ZrWMoO8 (space group R3) | r²SCAN | closest Mo–O contact distance: 1.74 Å | closest W–O contact distance: 1.75 Å | closest Zr–O contact distance: 2.07 Å
BaSrIn6 (space group Pmm2) | r²SCAN | nearest-neighbour spacing d(In–In): 3.12 Å | closest Sr–In contact distance: 3.55 Å | closest Ba–In contact distance: 3.57 Å
Pd2HfIn (space group P4/mmm) | r²SCAN | imaginary part of the interband dielectric function at 3 eV: 9.7 | imaginary part of the interband dielectric function at 5 eV: 12
Ba$_3$In$_{11}$ (space group Immm) | r²SCAN | elastic constant C$_{11}$: 62.1 GPa | elastic constant C$_{12}$: 32.1 GPa | elastic constant C$_{13}$: 25.3 GPa | elastic constant C$_{22}$: 51.7 GPa | elastic constant C$_{23}$: 26.9 GPa | elastic constant C$_{33}$: 55.4 GPa